First-principles data

In3Ga2AlAs6 (Pm), neutral As-on-Ga antisite (site 1 of 2), 24-atom cell, from the pure elements | PBEsol | formation enthalpy: 1.66 eV
AgPt₁₂Mg₃ (P4/mmm), neutral Mg antisite on the Pt site (site 3 of 5), 32-atom simulation cell, with respect to the elemental phases | PBEsol | formation enthalpy: -0.66 eV
Ga₂Rh₄Mg₅ (P-1), neutral missing Rh atom (11-fold site), 33-atom simulation cell, with respect to the elemental phases | PBEsol | formation enthalpy: 1.78 eV
Al₃ZnMg₃Ge₂ (P31m), neutral Mg interstitial, 27-atom simulation cell, with respect to the elemental phases | PET-OMat-S (machine-learned potential) | formation enthalpy: 2.41 eV
AlW₄Nb₅ (P4/mmm), neutral Al antisite on the W site (14-fold site), 40-atom simulation cell, with respect to the elemental phases | HSE06 (remark: doubtful: it includes the strain energy of another functional's geometry) | formation enthalpy: -0.16 eV
Ti10PtSb5 (I422), neutral Ti vacancy (6-fold site), 32-atom cell, from the pure elements | LDA (remark: doubtful: it includes the strain energy of another functional's geometry) | formation enthalpy: 2.05 eV
Si₂Se, neutral Si antisite on the Se site in a sheet, supercell size: 24 atoms, chemical potential limit: Se-rich | r2SCAN | formation enthalpy: 2.59 eV
Pd₉MnCa₂ (P4/mmm), neutral missing Pd atom (site 1 of 4), 24-atom simulation cell, with respect to the elemental phases | PBEsol | formation enthalpy: 1.52 eV
Pt₄SnSe₁₀ (P-3m1), neutral Pt interstitial, 45-atom simulation cell, with respect to the elemental phases | MACE-MPA-0 (machine-learned potential) (remark: doubtful: it includes the strain energy of another functional's geometry) | formation enthalpy: 1.63 eV
GaNiSc₂ (P4/mmm), neutral missing Ga atom, 32-atom simulation cell, with respect to the elemental phases | PBEsol | formation enthalpy: 1.81 eV
HfSnSe2Te2 (P-3m1), neutral Sn-on-Hf antisite, 24-atom cell, from the pure elements | revTPSS (remark: doubtful: it includes the strain energy of another functional's geometry) | formation enthalpy: 2.61 eV
TiAl3 (P63/mmc), neutral He interstitial, 48-atom cell, Al-rich | r2SCAN | formation enthalpy: 3.44 eV
ZnRu₂W (Fm-3m), neutral missing Zn atom, 32-atom simulation cell, with respect to the elemental phases | r2SCAN | formation enthalpy: 2.11 eV
L21 InAg₂Sc, neutral In antisite on the Ag site, 64-atom simulation cell, with respect to the elemental phases | r2SCAN (remark: doubtful) | formation enthalpy: 0.14 eV
Fe6PtNi5 (Cmmm), neutral Fe vacancy (next to 4 Fe, 6 Ni and 2 Pt), 36-atom cell, from the pure elements | r²SCAN+rVV10 (remark: doubtful: it includes the strain energy of another functional's geometry) | formation enthalpy: 1.95 eV
TaHf₂ScC₄ (P2/m), neutral missing Hf atom (site 1 of 2), 32-atom simulation cell, with respect to the elemental phases | HSE06 (remark: doubtful: it includes the strain energy of another functional's geometry) | formation enthalpy: 10.14 eV
Zn₆MgTe₇ (R3m), neutral missing Zn atom (site 2 of 6), 42-atom simulation cell, with respect to the elemental phases | PBEsol | formation enthalpy: 2.31 eV
Ga₄InCuO₈ (F-43m), neutral Cu antisite on the Ga site, 28-atom simulation cell, with respect to the elemental phases | MACE-MPA-0 (machine-learned potential) | formation enthalpy: 2.79 eV
Li₂SiO₃ (Cmc2₁), neutral Li antisite on the Si site, 36-atom simulation cell, with respect to the elemental phases | r2SCAN | formation enthalpy: 10.19 eV
Hf₃ScN₄ (Pm-3m), neutral missing N atom (next to 4 Hf and 2 Sc), 32-atom simulation cell, with respect to the elemental phases | PET-OMat-S (machine-learned potential) | formation enthalpy: 3.84 eV
In₃PAs₂ (P-3m1), neutral missing P atom, 24-atom simulation cell, with respect to the elemental phases | PET-OMat-S (machine-learned potential) | formation enthalpy: 0.23 eV
Al₃CuLa₂ (P6₃/mmc), neutral missing Al atom, 36-atom simulation cell, with respect to the elemental phases | PBEsol | formation enthalpy: 2.02 eV
Zn₅Cu₄Ta (P4/mmm), neutral Cu antisite on the Zn site (site 1 of 3), 40-atom simulation cell, with respect to the elemental phases | BEEF-vdW (remark: doubtful: it includes the strain energy of another functional's geometry) | formation enthalpy: 0.03 eV
AlGa₅Sb₆ (Pm), neutral Al antisite on the Ga site (site 4 of 5), 24-atom simulation cell, with respect to the elemental phases | PBEsol | formation enthalpy: 0.01 eV